Calculated properties

gaseous NMe3, name: trimethylamine by G0W0@ωB97X-D3(BJ)//ωB97X-D3(BJ) → binding energy of occupied level 1, counted from the highest, with levels of like energy grouped 8.7 eV, binding energy of occupied level 2, counted from the highest, with levels of like energy grouped 12.9 eV, binding energy of occupied level 3, counted from the highest, with levels of like energy grouped 13.3 eV, binding energy of occupied level 4, counted from the highest, with levels of like energy grouped 14.0 eV, binding energy of occupied level 5, counted from the highest, with levels of like energy grouped 16.0 eV, binding energy of occupied level 6, counted from the highest, with levels of like energy grouped 16.1 eV
gaseous BBr3(py), name: tribromo(pyridine)boron by G0W0@ωB97X-D3(BJ)//ωB97X-D3(BJ) → binding energy of occupied level 1, counted from the highest, with levels of like energy grouped 9.3 eV, binding energy of occupied level 2, counted from the highest, with levels of like energy grouped 9.6 eV, binding energy of occupied level 3, counted from the highest, with levels of like energy grouped 10.2 eV, binding energy of occupied level 4, counted from the highest, with levels of like energy grouped 10.5 eV, binding energy of occupied level 5, counted from the highest, with levels of like energy grouped 11.1 eV, binding energy of occupied level 6, counted from the highest, with levels of like energy grouped 11.7 eV
gaseous PdH, name: palladium monohydride by G0W0@ωB97X-D3(BJ)//ωB97X-D3(BJ) (remark: not checked against measurements) → binding energy of occupied level 1, counted from the highest, with levels of like energy grouped 8.3 eV, binding energy of occupied level 2, counted from the highest, with levels of like energy grouped 9.3 eV, binding energy of occupied level 3, counted from the highest, with levels of like energy grouped 9.9 eV, binding energy of occupied level 4, counted from the highest, with levels of like energy grouped 10.2 eV, binding energy of occupied level 5, counted from the highest, with levels of like energy grouped 11.6 eV, binding energy of occupied level 6, counted from the highest, with levels of like energy grouped 12.6 eV
gaseous IrCp(CO)(PMe3), name: carbonyl(cyclopentadienyl)(trimethylphosphine)iridium by G0W0@ωB97X-D3(BJ)//ωB97X-D3(BJ) (remark: not checked against measurements) → binding energy of occupied level 1, counted from the highest, with levels of like energy grouped 6.5 eV, binding energy of occupied level 2, counted from the highest, with levels of like energy grouped 7.3 eV, binding energy of occupied level 3, counted from the highest, with levels of like energy grouped 8.1 eV, binding energy of occupied level 4, counted from the highest, with levels of like energy grouped 8.8 eV, binding energy of occupied level 5, counted from the highest, with levels of like energy grouped 9.2 eV, binding energy of occupied level 6, counted from the highest, with levels of like energy grouped 10.0 eV
gaseous SiF4(NMe3), name: tetrafluoro(trimethylamine)silicon by G0W0@ωB97X-D3(BJ)//ωB97X-D3(BJ) → binding energy of occupied level 1, counted from the highest, with levels of like energy grouped 11.6 eV, binding energy of occupied level 2, counted from the highest, with levels of like energy grouped 14.0 eV, binding energy of occupied level 3, counted from the highest, with levels of like energy grouped 14.1 eV, binding energy of occupied level 4, counted from the highest, with levels of like energy grouped 14.9 eV, binding energy of occupied level 5, counted from the highest, with levels of like energy grouped 15.0 eV, binding energy of occupied level 6, counted from the highest, with levels of like energy grouped 15.2 eV
gaseous BEt2, name: diethylboron by G0W0@ωB97X-D3(BJ)//ωB97X-D3(BJ) (remark: not checked against measurements) → binding energy of occupied level 1, counted from the highest, with levels of like energy grouped 7.3 eV, binding energy of occupied level 2, counted from the highest, with levels of like energy grouped 11.2 eV, binding energy of occupied level 3, counted from the highest, with levels of like energy grouped 12.5 eV, binding energy of occupied level 4, counted from the highest, with levels of like energy grouped 12.8 eV, binding energy of occupied level 5, counted from the highest, with levels of like energy grouped 13.0 eV, binding energy of occupied level 6, counted from the highest, with levels of like energy grouped 13.8 eV
gaseous FeF2(CO), name: carbonyldifluoroiron by G0W0@ωB97X-D3(BJ)//ωB97X-D3(BJ) (remark: not checked against measurements) → binding energy of occupied level 1, counted from the highest, with levels of like energy grouped 9.7 eV, binding energy of occupied level 2, counted from the highest, with levels of like energy grouped 11.2 eV, binding energy of occupied level 3, counted from the highest, with levels of like energy grouped 12.1 eV, binding energy of occupied level 4, counted from the highest, with levels of like energy grouped 12.6 eV, binding energy of occupied level 5, counted from the highest, with levels of like energy grouped 13.3 eV, binding energy of occupied level 6, counted from the highest, with levels of like energy grouped 13.4 eV
gaseous ScI2, name: scandium diiodide by G0W0@ωB97X-D3(BJ)//ωB97X-D3(BJ) (remark: not checked against measurements) → binding energy of occupied level 1, counted from the highest, with levels of like energy grouped 7.5 eV, binding energy of occupied level 2, counted from the highest, with levels of like energy grouped 9.8 eV, binding energy of occupied level 3, counted from the highest, with levels of like energy grouped 10.2 eV, binding energy of occupied level 4, counted from the highest, with levels of like energy grouped 11.2 eV, binding energy of occupied level 5, counted from the highest, with levels of like energy grouped 20.4 eV, binding energy of occupied level 6, counted from the highest, with levels of like energy grouped 38.2 eV
gaseous iPrCpH, name: 1-isopropylcyclopentadiene by G0W0@ωB97X-D3(BJ)//ωB97X-D3(BJ) → binding energy of occupied level 1, counted from the highest, with levels of like energy grouped 8.2 eV, binding energy of occupied level 2, counted from the highest, with levels of like energy grouped 10.7 eV, binding energy of occupied level 3, counted from the highest, with levels of like energy grouped 11.6 eV, binding energy of occupied level 4, counted from the highest, with levels of like energy grouped 11.9 eV, binding energy of occupied level 5, counted from the highest, with levels of like energy grouped 12.4 eV, binding energy of occupied level 6, counted from the highest, with levels of like energy grouped 13.1 eV
gaseous CCl2I2, name: dichlorodiiodomethane by G0W0@ωB97X-D3(BJ)//ωB97X-D3(BJ) → binding energy of occupied level 1, counted from the highest, with levels of like energy grouped 9.6 eV, binding energy of occupied level 2, counted from the highest, with levels of like energy grouped 10.0 eV, binding energy of occupied level 3, counted from the highest, with levels of like energy grouped 10.3 eV, binding energy of occupied level 4, counted from the highest, with levels of like energy grouped 10.7 eV, binding energy of occupied level 5, counted from the highest, with levels of like energy grouped 11.1 eV, binding energy of occupied level 6, counted from the highest, with levels of like energy grouped 11.9 eV
gaseous W(CO)5(PMe3), name: pentacarbonyl(trimethylphosphine)tungsten by G0W0@ωB97X-D3(BJ)//ωB97X-D3(BJ) (remark: not checked against measurements) → binding energy of occupied level 1, counted from the highest, with levels of like energy grouped 7.4 eV, binding energy of occupied level 2, counted from the highest, with levels of like energy grouped 7.7 eV, binding energy of occupied level 3, counted from the highest, with levels of like energy grouped 10.3 eV, binding energy of occupied level 4, counted from the highest, with levels of like energy grouped 12.5 eV, binding energy of occupied level 5, counted from the highest, with levels of like energy grouped 13.4 eV, binding energy of occupied level 6, counted from the highest, with levels of like energy grouped 14.2 eV
gaseous Co(CO)3, name: tricarbonylcobalt by G0W0@ωB97X-D3(BJ)//ωB97X-D3(BJ) (remark: not checked against measurements) → binding energy of occupied level 1, counted from the highest, with levels of like energy grouped 7.7 eV, binding energy of occupied level 2, counted from the highest, with levels of like energy grouped 8.6 eV, binding energy of occupied level 3, counted from the highest, with levels of like energy grouped 8.6 eV, binding energy of occupied level 4, counted from the highest, with levels of like energy grouped 9.4 eV, binding energy of occupied level 5, counted from the highest, with levels of like energy grouped 10.0 eV, binding energy of occupied level 6, counted from the highest, with levels of like energy grouped 14.9 eV
gaseous ZrCl2(OiPr), name: dichloro(isopropoxo)zirconium by G0W0@ωB97X-D3(BJ)//ωB97X-D3(BJ) (remark: not checked against measurements) → binding energy of occupied level 1, counted from the highest, with levels of like energy grouped 7.3 eV, binding energy of occupied level 2, counted from the highest, with levels of like energy grouped 11.1 eV, binding energy of occupied level 3, counted from the highest, with levels of like energy grouped 11.4 eV, binding energy of occupied level 4, counted from the highest, with levels of like energy grouped 11.7 eV, binding energy of occupied level 5, counted from the highest, with levels of like energy grouped 11.9 eV, binding energy of occupied level 6, counted from the highest, with levels of like energy grouped 12.6 eV
gaseous tBuOH, name: tert-butanol by G0W0@ωB97X-D3(BJ)//ωB97X-D3(BJ) → binding energy of occupied level 1, counted from the highest, with levels of like energy grouped 10.5 eV, binding energy of occupied level 2, counted from the highest, with levels of like energy grouped 11.7 eV, binding energy of occupied level 3, counted from the highest, with levels of like energy grouped 12.7 eV, binding energy of occupied level 4, counted from the highest, with levels of like energy grouped 12.9 eV, binding energy of occupied level 5, counted from the highest, with levels of like energy grouped 13.3 eV, binding energy of occupied level 6, counted from the highest, with levels of like energy grouped 13.7 eV
gaseous CF2Br, name: bromodifluoromethyl radical by G0W0@ωB97X-D3(BJ)//ωB97X-D3(BJ) (remark: not checked against measurements) → binding energy of occupied level 1, counted from the highest, with levels of like energy grouped 9.9 eV, binding energy of occupied level 2, counted from the highest, with levels of like energy grouped 11.9 eV, binding energy of occupied level 3, counted from the highest, with levels of like energy grouped 12.4 eV, binding energy of occupied level 4, counted from the highest, with levels of like energy grouped 14.8 eV, binding energy of occupied level 5, counted from the highest, with levels of like energy grouped 15.3 eV, binding energy of occupied level 6, counted from the highest, with levels of like energy grouped 16.3 eV
gaseous CH2ClBr, name: bromochloromethane by G0W0@ωB97X-D3(BJ)//ωB97X-D3(BJ) → binding energy of occupied level 1, counted from the highest, with levels of like energy grouped 10.9 eV, binding energy of occupied level 2, counted from the highest, with levels of like energy grouped 11.9 eV, binding energy of occupied level 3, counted from the highest, with levels of like energy grouped 14.7 eV, binding energy of occupied level 4, counted from the highest, with levels of like energy grouped 15.6 eV, binding energy of occupied level 5, counted from the highest, with levels of like energy grouped 16.9 eV